formula & symmetry & method & surface formation energy [J/m²] \\
\hline
tetragonal Ca2CoIn8(101) & P4/mmm & DFT (r2SCAN) & 0.8 \\
tetragonal Sr2MnZn2As2O2(105) & I4/mmm & DFT (r2SCAN) & 0.7 \\